DFT results

Q: What does rMS-RPBEl give for SrAu₃Ga₂ in P6/mmm, hexagonal?
A: The density of states within about 0.2 eV of the Fermi level is 0.430 states/eV per atom.

Q: What does DFT (PBEsol) give for VWZn in P3m1 (+2% biaxial strain in the (11-20) plane, other dimensions held)?
A: The calculated band gap is 0.00 eV.

Task: estimate the BLYP result for Sr₂IrPtSi₂ in P4̄m2, tetragonal ([100], [001] shear strain component = +3.6%).
Answer: density of states within about 0.2 eV of the Fermi level 0.390 states/eV per atom, energy relative to the unstrained cell 2.554 meV/atom and shear stress 0.896 GPa

Q: What does r2SCAN meta-GGA give for Pd₂AuAl in P4/mmm, tetragonal?
A: The density of states within about 0.2 eV of the Fermi level is 0.305 states/eV per atom, the mean Fermi velocity is 8.441 10⁵ m/s, the shear modulus (Hill average) is 49.31 GPa, the Young's modulus (Hill average) is 134.7 GPa, the elastic constant C11 is 224.8 GPa and the elastic constant C12 is 128.8 GPa.

Task: estimate the HSE12s result for perovskite YScO₃.
Answer: calculated smallest direct gap 6.729 eV and median energy of the optical transitions 10.72 eV

Q: What does TPSS give for SrCaNi₈Sn₄ in I422, tetragonal?
A: The density of states within about 0.4 eV of the Fermi level is 0.729 states/eV per atom.

Task: estimate the r2SCAN meta-GGA result for Ru₂Ni₆Si₃Ge in Pm, monoclinic (under biaxial strain of -0.5% in the (100) plane).
Answer: volume 11.6 Å³/atom

Q: What does HSE06 hybrid DFT give for CaSe₂ in Pnnm, orthorhombic?
A: The calculated smallest direct gap is 2.574 eV.